NH2/NH-terminated a-Si3N4 (4.3 NH2 nm⁻², 4.3 NH nm⁻²), etch step (*N)SiF3 + HF(g) → *NH + SiF4(g) (HF breaking the last Si-N back bond; once the site has reacted with 2 HF), initial d(Si-F) = 1.58, 1.58, 1.58 Å and d(Si-N) = 1.67 Å at the reacting Si, 1.67 Å bond broken, cell area 1.16 nm² by transition-state theory on rev-vdW-DF2//r2SCAN+rVV10 (remark: r2SCAN+rVV10 missed its lab check on barriers; a higher saddle may lie on the way; its edge-sharing tetrahedra may be unusually reactive; one patch of a glass that a learned potential made; one site of one small amorphous model; the surface is metastable, as it has a lower form) -> log10 of the elementary-step rate per free surface site in s⁻¹ from the gas at p = 1 Torr and T = 250 °C -2.4, log10 of the elementary-step rate per free surface site in s⁻¹ from the gas at p = 1 Torr and T = 600 °C -0.5, log10 of the forward rate constant (s⁻¹) at 25 °C, starting from the adsorbed reactant -9.0, log10 of the forward rate constant (s⁻¹) at 250 °C, starting from the adsorbed reactant 0.3, log10 of the forward rate constant (s⁻¹) at 600 °C, starting from the adsorbed reactant 5.2
beta-Ga2O3, Be_{Ga}-Ti_{Ga} associate, lowest-energy configuration for each charge state by DD-r2SCAN (remark: its two charges lie on unlike sites or axes; not checked against measurements) -> acceptor ionization energy (0/-1) 4.61 eV, pressure coefficient of the energy separation from the VBM up to the (0/-1) level 18 meV/GPa, d[EC − ε(0/-1)]/dP 27 meV/GPa
fcc Cu Σ9 (114)[1-10] symmetrical tilt grain boundary containing P, boundary loaded with 0.92 solute atoms per nm² by PBEsol (remark: the same calculation in r2SCAN missed its lab check; a lower structure may exist) -> strongest-binding-site segregation energy, relative to the most stable site in bulk Cu (negative if bound) -0.37 eV
elementary step cyclo[C(CH3)(SiCl3)CHCHCHCH]* → (MeCp)* + SiCl3* on Si-terminated (021) ZrSi2 in the c < a < b axis convention by optB88-vdW//rev-vdW-DF2 (remark: not checked against measurements) -> ΔE of reaction with adsorbates at infinite separation -1.04 eV
Si–O bond cleavage in Si(OH)F2-OSiH3 (a cluster model of SiO2) by HF2⁻ in aqueous solution, associative pathway, 6 additional explicit waters, etchant concentration 1 mol/L by PBE0-D3(BJ)/SMD//B3LYP-D4 (remark: this method missed its lab check) -> ΔG‡ at 25 °C (maximum rise in G from the reactants or any prior minimum) 37.0 kJ mol⁻¹
amorphous oxide with a metal composition of In:Ga:Zn = 1:3:2, O atom (of those within 4 Å) whose 1s level changes most at an O vacancy (charge 0) by LAK ΔSCF on r2SCAN geometries (remark: not checked against measurements; a learned potential made the glass; some sites include a lasting rearrangement of the glass) -> mean O 1s binding energy of 32 sites minus that of all O atoms in the defect-free film 0.08 eV, ΔBE(O 1s) relative to the O mean in the defect-free film (min of 32 sites) -0.86 eV, O 1s core-level binding energy shift relative to the O average in the defect-free film (maximum over 32 sites) 0.91 eV, 1σ spread of the O 1s core-level binding-energy shift over 32 sites 0.43 eV, O 1s core-level shift (CLS) from the mean O 1s binding energy of the defect-free film, averaged over the 10 sites with 2 Ga and 1 Zn nearest neighbours 0.00 eV, O 1s core-level shift (CLS) from the mean O 1s binding energy of the defect-free film, averaged over the 5 sites with 1 Ga and 3 Zn nearest neighbours -0.24 eV
tungsten (110) after deposition of 14.2 F per nm² onto the bare surface, one impact of a neutral 25 eV Ar atom, vertical incidence, aimed 0.1 Å from the highest W, line passing 1.27 Å from an F at z = +1.6 Å and 1.48 Å from an F at z = +1.6 Å (z up from the top), slab 0 K by r2SCAN molecular dynamics (remark: one trajectory, not a mean) -> E_kin of the remaining atoms at the final time step (180 fs) 3.69 eV, potential energy change at the end of the simulation (180 fs) 13.95 eV, energy transferred to the surrounding solid, modelled by damping, over the full 180 fs trajectory 0.83 eV
rutile (TiO2), point defect Cu_{Ti}, total spin moment of 2 μB in the -1 charge state and 1 μB in the -2 charge state by r2SCAN + one-dimensional multiphonon theory with HSE06 coupling (remark: depends on the cell's size; from an extrapolated curve; such values missed their lab check badly, and real capture can be far faster) -> σn (direct multiphonon, 300 K, q = -1) 2.3e-19 cm²
protolysis of Rh(Me-amd)(CO)2 by HBr in the gas phase, giving RhBr(CO)2 and HMe-amd, HMe-amd: N,N'-dimethylacetamidine, Me-amd: N,N'-dimethylacetamidinate by PW6B95-D3(BJ)//ωB97X-D3(BJ) (remark: the same calculation in ωB97M-V missed its lab check on transition metals' reaction enthalpies) -> H(products) − H(reactants) at 298 K 23.0 kJ mol⁻¹
amorphous In-Ga-Zn oxide (In:Ga:Zn = 4:2:3), In atom (bonded to 5 O; to 6 O without the defect; 2.40 Å from the defect) at an O vacancy (charge 0; the missing O was bonded to 1 In, 1 Ga and 2 Zn; nearest metals Ga at 1.5 Å, Zn at 1.7 Å, Zn at 2.1 Å, In at 2.4 Å and Zn at 3.4 Å) by LAK on r2SCAN geometries (remark: such values missed their lab check, which had only other elements; a learned potential made the glass) -> ¹¹⁵In quadrupolar coupling constant C_Q 264 MHz
hydroxylated α-Al2O3(0001), with 15.3 bridging OH per nm², Al atom (bonded to 4 Cl) of intact adsorbed Al2Cl6, coverage 0.73 per nm² by HSE06 ΔSCF on r2SCAN+rVV10 geometries (remark: its lab check passed, but had no case like this; partly dissociated, with a bond stretched by over 18%; its calibration, in a metal, may not carry over) -> binding energy Eb of the aluminum 2p3/2 level with respect to the vacuum level of the surface without adsorbates (calibrated to one measured line) 78.67 eV
ZrN (Fm-3m), P trapped at a vacancy of N, P next to 6 Zr by RPBE on rescaled r2SCAN geometries (remark: not checked against measurements) -> interstitial P–vacancy binding energy without zero-point correction (positive = attractive) 5.39 eV, P–vacancy binding energy (relative to interstitial P, positive for attraction, with r2SCAN ZPE correction) 5.39 eV
4H-SiC (P63mc), N_{C}-N_{i} associate, lowest-energy configuration for each charge state by r2SCAN (remark: not checked against measurements) -> lowest eigenvalue of the elastic dipole tensor in charge state 0 (positive for lattice expansion) 3.5 eV, middle principal value of the elastic dipole tensor Pij at q = 0 (positive = expands the crystal) 5.6 eV, elastic dipole tensor, max. principal value (q = 0, > 0 for expansion) 30.1 eV
bare CoSi2(111), ending in a Si-Co-Si trilayer, ordered monolayer of the amine C18H39N (R-NH2 → RNH2*, R = octadecyl), molecules packed at 4.1 per nm², 2 to a cell by r2SCAN+rVV10 on rev-vdW-DF2 geometries (remark: not checked against measurements; not every molecule is bonded to the surface) -> energy change per molecule on reaction of the gas with the uncoated surface (negative if energy is released) -2.28 eV
SiO2/relaxed Si0.5Ge0.5(001), O atom (bonded to 2 Si at 1.61 to 1.65 Å with an angle of 134°; 3.4 Å from the defect's centre; 1.3 Å into the amorphous SiO2 from the interface) at a Ge dangling bond (backed by two Si and one Ge) (charge -1; 0.7 Å into the Si0.5Ge0.5 from the interface) in a stack by HSE06 ΔSCF (remark: atoms' shifts narrowly missed their lab check; one small model of the interface; the alloy is an ordered stand-in) -> O 1s BE shift (reference: mean peak position inside the amorphous SiO2, defect absent) -1.40 eV
reaction Ru(PhEt)(chd)* → Ru(cyclo[CH2CHCHCHCHCH])(PhEt)* + H* on Ru(10-15) precovered with 5.9 CO per nm², 1.69 nm² cell, PhEt: ethylbenzene, chd: 1,3-cyclohexadiene by harmonic transition-state theory on rev-vdW-DF2 (remark: this method missed its lab check on clean surfaces' barriers; a bond is so stretched that an adsorbate may be little more than its pieces; an adsorbate's ring lies on the surface, and has nearly left its metal; may be too fast, as any rise to the separated fragments isn't counted) -> log10 of the forward rate constant in s⁻¹ at 200 °C 9.0, log10 of the forward rate constant in s⁻¹ at 300 °C 9.6, log10 of the forward rate constant in s⁻¹ at 400 °C 10.0
initially bare tetragonal SrTiO3(001), SrO-ended, after replacing 2.5 O per nm² by 2 Cl each, reaction O(surface) + 2 HCl(g) → 2 Cl(surface) + H2O(g), 1.21 nm² cell by r2SCAN+rVV10 (remark: not checked against measurements; a rebuilt layer, which a real surface needn't reach) -> mean ΔE_rxn from zero up to this coverage -3.12 eV, incremental reaction energy, averaged from 0.8 per nm² up to this coverage -2.87 eV
amorphous indium zinc oxide with an atomic In:Zn ratio of 1:3, O atom (bonded to 1 In and 3 Zn; 2.97 Å from the defect) at an O vacancy with one H 4.1 Å away (charge -1; as H on metal; the missing O was bonded to 1 In and 3 Zn; the metals nearest to the vacant site are In at 1.4 Å, Zn at 1.8 Å, Zn at 2.1 Å, Zn at 2.7 Å and Zn at 3.3 Å) by HSE06 on r2SCAN geometries (remark: such values missed their lab check; a learned potential made the glass; it may ionize in a larger cell; metals trap two of the electrons, and in HSE06 such forms are almost never as stable as charge +1) -> NQCC C_Q for ¹⁷O 2.81 MHz
amorphous In-Ga oxide (In:Ga = 2:1), O atom (neighbours Ga at 1.95 Å (which has 5 O), In at 2.11 Å (5 O), Ga at 2.17 Å (4 O), In at 2.26 Å (6 O); 2.43 Å from the defect) at an O vacancy with one H 2.8 Å away (charge -1; as H on metal; the missing O was bonded to 2 In and 2 Ga; the metals nearest to the vacant site are In at 1.8 Å, Ga at 1.9 Å, In at 2.2 Å, Ga at 2.5 Å and Ga at 3.6 Å) by r2SCAN ΔSCF (remark: not checked against measurements; a learned potential made the glass; metals trap two of the electrons, and in HSE06 such forms are almost never as stable as charge +1; includes a lasting rearrangement of the glass; without the cell's charged background, about 0.2 eV higher per unit of positive charge) -> XPS chemical shift ΔEb of the O 1s level relative to its mean in the defect-free film -0.19 eV
loss of one O atom from adsorbed MoOCl4 to the Mo(321) surface, leaving MoCl4* and O*, at a silicon precoverage of 5.4 atoms per nm², slab cell with a surface area of 1.11 nm² by harmonic transition-state theory on optB88-vdW//rev-vdW-DF2 (remark: the same calculation in rev-vdW-DF2 missed its lab check on clean surfaces' barriers; the barrier may be too high, as the path starts above the reactants' lowest state; may be too fast, as any rise to the separated fragments isn't counted; further bonds break past the saddle) -> log10 of the reaction probability per gas-surface collision at 300 °C 0.0
2.4 O per nm² adsorbed on fully Cl-capped Ge(111) (one Cl on every topmost Ge), reaction H2O(g) → O(surface) + H2(g), 1.25 nm² slab cell by rev-vdW-DF2//r2SCAN+rVV10 (remark: r2SCAN+rVV10 missed its lab check on metals; a rebuilt layer, which a real surface needn't reach) -> mean ΔE_rxn from zero up to this coverage 0.59 eV
monoclinic ZrO2 (P21/c), point defect Ir_{Zr}, total spin moment of 2 μB in the +1 charge state and 1 μB in the 0 charge state by HSE06 + one-dimensional multiphonon theory (remark: the spin is unsure; the host also self-traps holes; from an extrapolated curve; depends on where the coupling is taken; such values missed their lab check badly, and real capture can be far faster) -> direct multiphonon-emission cross section for valence-band hole capture at 300 K, q = 0 3.3e-18 cm², direct multiphonon-emission cross section for valence-band hole capture at 150 K, q = 0 2e-18 cm², direct multiphonon-emission cross section for valence-band hole capture at 450 K, q = 0 6.8e-18 cm², nonradiative hole capture coefficient at 300 K, direct multiphonon emission, for a centre initially in charge state 0 2.1e-11 cm³/s, thermal activation energy of σp near 300 K, hole capture by the defect in charge state 0 0.04 eV
amorphous oxide with a metal composition of In:Ga:Zn = 2:3:1, O atom (bonded to 2 In and 2 Ga; 2.76 Å from the defect) at an O vacancy holding one H (charge +1; as H on metal; the missing O was bonded to 2 In and 2 Ga; nearest metals In at 2.1 Å, Ga at 2.2 Å, Ga at 2.4 Å, In at 2.5 Å and Zn at 2.9 Å) by HSE06 on r2SCAN geometries (remark: such values missed their lab check; a learned potential made the glass) -> NQCC C_Q for ¹⁷O 2.83 MHz
AlInP2 (P-4m2), point defect Ag_{Al} by DD-RSH-CAM (remark: a charge may not be stable; a further charge may be stable) -> highest stable charge state 2 e
amorphous In-Ga-Zn oxide (In:Ga:Zn = 2:1:1), Ga atom (bonded to 4 O; 3.77 Å from the defect) at an O vacancy holding two H (charge 0; as two H on metals; the missing O was bonded to 1 In, 2 Ga and 1 Zn; nearest metals Ga at 1.7 Å, Zn at 1.8 Å, In at 2.2 Å, Ga at 3.1 Å and In at 3.7 Å) by r2SCAN (remark: such values missed their lab check; a learned potential made the glass) -> ⁷¹Ga quadrupole coupling C_Q (eQV_zz/h) 15.9 MHz, electric-field-gradient (EFG) asymmetry η 0.62
amorphous TeO2, reaction Te-O + NH3 → Te-NH2 + H-O of one molecule with one Te-O bond, at one 1.99 Å bond picked as typical, with the attacked Te bonded to 4 O, and the leaving O to 2 Te at an angle of 123° to the bond, with the molecule beside it, before it reacts by r2SCAN+rVV10 (remark: a learned potential made the glass; other bonds change too) -> Bader atomic charge Q of the attacked tellurium centre 2.26 e, leaving O Bader charge -1.19 e, Bader charge of the molecule-derived N -1.29 e, Bader charge on the transferred H atom 0.51 e
amorphous In-Ga-Zn oxide (In:Ga:Zn = 1:1:4), O atom (bonded to 1 Ga and 3 Zn; 3.04 Å from the defect) at interstitial H (charge +1; as a hydroxyl; nearest metals Zn at 2.3 Å, Ga at 2.6 Å, Ga at 2.7 Å, In at 2.9 Å and Zn at 2.9 Å) by r2SCAN (remark: not checked against measurements; a learned potential made the glass; without the cell's charged background, about 0.2 eV higher per unit of positive charge; with the core hole its sign may differ) -> initial-state contribution to the O 1s binding energy shift from the average over O atoms in the defect-free film 0.55 eV, O 1s binding energy shift in the initial-state approximation, relative to the same atom without the defect 0.12 eV
WO3 (P21/c), point defect Sn_{W} by HSE06 (remark: the host's gap is unsure) -> (-2/-3) thermodynamic transition level below the conduction band edge 0.35 eV
the gas-phase ligand exchange TaCl5 + GeH4 → TaHCl4 + GeH3Cl by ωB97X-D3(BJ) -> r_Ta–H (new bond in product 1) 1.73 Å, Mayer bond order of the new Ta-H bond in the first product 0.96, Hirshfeld charge q(Ta) in the first product 0.58 e, new Ge–Cl bond length in the second product 2.15 Å, Mayer bond order of the second product's new germanium–chlorine bond 1.01, Hirshfeld (stockholder) charge on the second product's Ge atom 0.33 e
V_O–2H complex near the a-SiO2/a-InGaZnO4 interface in model 2, at a depth of 1.2 Å in amorphous InGaZnO4 from interface 1 by HISS (remark: one site in one model; the defect moves or rebonds away from this site; an unsure charge correction; a lower structure may be missing; the passivant doesn't stay bonded at the defect; not checked against measurements) -> total binding energy with respect to 2 isolated H atoms (positive = stable), Fermi level at the middle of the a-InGaZnO4 band gap 7.52 eV, E_bind(2 H) referenced to free atoms, positive for binding, at EF = EC of a-InGaZnO4 3.97 eV
gaseous GeH2ClSiH2Cl by ωB97X-D3(BJ) -> dipole moment μ 0.87 D
TiN(111), with a full layer of NH in the places of the next N, Al atom (in C4H10AlO; bonded to O and C, and to 2 N of the surface) of the adsorbed product of the step N-H* + AlMe2(OiPr) → N-AlMe(OiPr)* + CH4, coverage 1.08 per nm² by r2SCAN on r2SCAN+rVV10 geometries (remark: an idealized termination; the product may have lower forms) -> atoms-in-molecules (AIM) charge on Al in the ground state 2.39 e